DFT results

Calculations on gaseous Zr(OMe)4(NHMe2) (name: (dimethylamine)tetramethoxozirconium) with ωB97X-D3(BJ) yield a shortest Zr-O distance (center to ligand) of 1.938 Å, a longest Zr-O distance (center to ligand) of 1.981 Å, a Zr-N distance of 2.434 Å, a smallest N-Zr-O angle of 81 degrees, a largest N-Zr-O angle of 179 degrees and a smallest O-Zr-O angle of 99 degrees.